Calculated properties

## Ga2AlB2As5 in R3m, no. 160, neutral gallium vacancy defect (v_Ga) (site 1 of 2), supercell size: 30 atoms, reference: pure elements
r2SCAN+D3(BJ) results
remark: doubtful: it includes the strain energy of another functional's geometry
formation energy E_f: 2.53 eV

## Sc2NiIn in P4/mmm, no. 123, neutral indium vacancy defect (v_In), supercell size: 32 atoms, reference: pure elements
PET-OMAD-S (machine-learned potential) results
formation energy E_f: 1.85 eV

## Mg2CdTeO6 in R3, no. 146, neutral tellurium vacancy defect (v_Te), supercell size: 40 atoms, reference: pure elements
GGA-PBEsol results
formation energy E_f: 13.23 eV

## Sr2CaPbS4 in P2/m, no. 10, neutral calcium-on-strontium antisite (Ca_Sr) (site 1 of 2), supercell size: 32 atoms, reference: pure elements
PET-MAD-S 1.6 (machine-learned potential) results
formation energy E_f: 0.03 eV